DFT results

- Si3Ge on −1% strained Si with Al–P pairs: DFT (PBEsol) size of the barrier's strain 2.09 %
- cation-initiated InP on GaInAs2 under +0.5% strain: DFT (PBEsol) size of the barrier's strain 0.423 %
- cation-initiated AlSb on AlGa3Sb4 under +0.9% strain: DFT (PBEsol) size of the barrier's strain 0.335 %
- GaIn3AsSb3 on InAs at +0% strain, cation first: DFT (PBEsol) size of the barrier's strain 3.50 %
- CdS on Ga3InAs4 at +0% strain, anion first, with Ga–Te pairs: DFT (PBEsol) size of the barrier's strain 0.983 %
- cation-initiated In2AsSb on GaInAs2 under +0.5% strain: DFT (PBEsol) size of the barrier's strain 6.35 %
- ZnCdSe2 on GaInAs2 at +0% strain, cation first: DFT (PBEsol) size of the barrier's strain 0.273 %
- Si3Ge5 on Ge under a strain of −0.1%: DFT (PBEsol) size of the barrier's strain 1.52 %
- anion-first junction between Al4As3Sb and underlying Ge3Sn held at −1.2% strain: DFT (PBEsol) size of the barrier's strain 0.428 %
- cation-initiated Al2In2As3Sb on AlGa3Sb4 under +0% strain: DFT (PBEsol) size of the barrier's strain 2.14 %
- Ge7Sn on Ge under a strain of +0.7%: DFT (PBEsol) size of the barrier's strain 1.18 %
- cation-initiated Ga3InPAs3 on GaAs under −0.5% strain: DFT (PBEsol) size of the barrier's strain 1.41 %
- cation-initiated In2PAs on Ga2In2AsSb3 under +0% strain: DFT (PBEsol) size of the barrier's strain 3.72 %
- anion-first junction between In2PAs and underlying AlGaSb2 held at −1.8% strain: DFT (PBEsol) size of the barrier's strain 0.703 %
- cation-initiated MgCd3Se4 on In2PAs under +0.5% strain: DFT (PBEsol) size of the barrier's strain 0.551 %
- cation-initiated GaInAsSb on InAs under −1% strain: DFT (PBEsol) size of the barrier's strain 1.12 %
- cation-initiated AlGaPAs on SiGe3 under −1.2% strain: DFT (PBEsol) size of the barrier's strain 0.241 %
- cation-initiated In4PAs3 on InAs under +0.5% strain: DFT (PBEsol) size of the barrier's strain 1.37 %
- cation-initiated Ga3InAs2Sb2 on InAs under −1.2% strain: DFT (PBEsol) size of the barrier's strain 0.396 %